First-principles data

r²SCAN predicts that the recoil ejection of H from the surface of α-quartz SiO2(0001), initially bare and closed by siloxane bridges, with 3.5 HCl per nm² added (outward normal impulse on an outermost hydrogen atom bound to 1 surface oxygen atom, 1.44 nm² simulation cell at 0 K) (remark: not checked against measurements) has a frozen-atom removal energy (to take neutral H far away with every atom frozen) of 5.45 eV.
RPBE on r²SCAN geometries gives the recoil ejection of OH from the surface of hydroxylated monoclinic HfO2(-111), with 2.3 terminal OH, 2.3 bridging OH and 2.3 H2O per nm² (OH launched as a whole along the outward normal, its O having 1 bond to surface Hf and lying 0.56 Å below the outermost atom, 1.31 nm² surface cell, T = 0 K) (remark: not checked against measurements) a frozen-atom removal energy (to take neutral OH far away with every atom frozen) of 5.56 eV.
r²SCAN+rVV10 on r²SCAN geometries gives the recoil ejection of Ru from the surface of bare RuAl(110) slab (kick along the outward normal to the Ru atom, which has 4 Ru-Ru and 6 Ru-Al bonds to the surface and is outermost, 1.00 nm² cell at 0 K) (remark: not checked against measurements) a frozen-atom removal energy (to take neutral Ru far away with every atom frozen) of 7.58 eV.
HSE06 on r²SCAN geometries gives the recoil ejection of H from the surface of GaAs(110) with a single OH on each outermost Ga and a single H on each outermost As (outward normal impulse on an outermost hydrogen atom bound to 1 surface oxygen atom, 1.35 nm² simulation cell at 0 K) (remark: not checked against measurements) a frozen-atom removal energy (to take neutral H far away with every atom frozen) of 5.14 eV.
PBEsol on r²SCAN geometries gives the recoil ejection of H2O from the surface of OH-bearing amorphous Al2O3 in reconstructed form, with HF added at 5.4 per nm² (centre-of-mass kick of H2O away from the surface along its normal, not covalently bonded, O lying 0.96 Å below the highest atom, 1.11 nm² cell, 0 K) (remark: not checked against measurements; a learned potential made the glass) a frozen-atom removal energy (to take neutral H2O far away with every atom frozen) of 1.25 eV.
r²SCAN+rVV10 on r²SCAN geometries gives the recoil ejection of H2S from the surface of 1L MoS2 + 8.6 H nm⁻² (H2S launched as a whole along the outward normal, its S having 1 bond to surface Mo and lying 0.66 Å below the outermost atom, 1.40 nm² surface cell, T = 0 K) (remark: not checked against measurements) a frozen-atom removal energy (to take neutral H2S far away with every atom frozen) of 0.68 eV.
r²SCAN+rVV10 on r²SCAN geometries gives the recoil ejection of AlCl from the surface of (110) surface of aluminum, initially bare, with 4.4 chlorine atoms added per square nanometer (kick along the outward normal to the group fragment of 1 Al and 1 Cl as a whole with ligands that it shared with its neighbours, which has 7 Al-Al, 1 Al-Cl and 1 Cl-Al bonds to the surface and whose Al lies 2.12 Å below the highest atom, 0.90 nm² cell at 0 K) (remark: the same calculation in r2SCAN missed its lab check on differences between elements' cohesive energies) a frozen-atom removal energy (to take neutral fragment of 1 Al and 1 Cl far away with every atom frozen) of 3.15 eV.
r²SCAN+rVV10 on r²SCAN geometries predicts that the recoil ejection of GeO from the surface of initially clean Ge(100)-p(2×2) (asymmetric dimers) with 1.6 O/nm² added (outward-normal kick to the whole GeO group incl. shared ligands, 3 Ge-Ge, 1 Ge-O and 1 O-Ge bonds to the surface, Ge 0.82 Å below the highest atom, 1.28 nm² cell, 0 K) (remark: the same calculation in r2SCAN missed its lab check on differences between elements' cohesive energies) has a frozen-atom removal energy (to take neutral GeO far away with every atom frozen) of 5.59 eV.
RPBE on r²SCAN geometries predicts that the recoil ejection of Se from the surface of two-dimensional WSe2 monolayer (Se on top of the slab, bound to the surface by 3 Se-W bonds, kicked 50° off the outward normal along a random unobstructed azimuth, 1.51 nm² lateral cell, 0 K) (remark: not checked against measurements) has a frozen-atom removal energy (to take neutral Se far away with every atom frozen) of 5.01 eV.
HSE06 on r²SCAN geometries gives the recoil ejection of SiCl from the surface of Si0.5Ge0.5(100)-(2×1), with one Cl on each dimer atom (kick along the outward normal to the group SiCl as a whole, which has 2 Si-Si and 1 Si-Ge bonds to the surface and whose Si lies 2.10 Å below the highest atom, 1.22 nm² cell at 0 K) (remark: not checked against measurements) a frozen-atom removal energy (to take neutral SiCl far away with every atom frozen) of 6.05 eV.
r²SCAN+rVV10 on r²SCAN geometries predicts that the recoil ejection of TiO from the surface of initially clean TiN(100) with 8.4 O atoms added per nm² (whole-group outward normal kick of TiO (shared ligands counted), surface bonds 5 Ti-N + 1 O-Ti, Ti depth 1.80 Å below the highest atom, 0.71 nm² cell at 0 K) (remark: not checked against measurements) has a frozen-atom removal energy (to take neutral TiO far away with every atom frozen) of 10.62 eV.
RPBE on r²SCAN geometries predicts that the recoil ejection of SiH2F from the surface of (110)-oriented Si slab with one Si-H bond per top atom, to which 3.2 HF per nm² is then added (whole SiH2F group kicked along the outward surface normal, 1 Si–Si bond to the surface, group's Si atom 0.95 Å below the topmost atom, 1.25 nm² cell, 0 K) (remark: the same calculation in r2SCAN missed its lab check on differences between elements' cohesive energies) has a frozen-atom removal energy (to take neutral SiH2F far away with every atom frozen) of 2.65 eV.